DFT (r2SCAN) predicts that PRe3S3 (space group R-3, rhombohedral) has a shear modulus μ of 43.7 GPa and a Young's modulus of 105 GPa.
DFT (r2SCAN) gives Be3Mn (space group P4/mmm, tetragonal) a shear modulus μ of 120 GPa and a Young's modulus of 272 GPa.
DFT (r2SCAN) predicts that MnSi3Th2 (space group P6/mmm, hexagonal) has a shear modulus μ of 78 GPa and a Young's modulus of 190 GPa.
DFT (r2SCAN) predicts that As3LuY2 (space group P-3m1, trigonal) has a shear modulus μ of 60 GPa and a Young's modulus of 144 GPa.